[HSE06 hybrid DFT] Al9Sc9S2N16 [No. 143], dopants close together: calculated width of the largest electronic gap close to EF = 2.043 eV, calculated E_LUMO − E_HOMO = 1.157 eV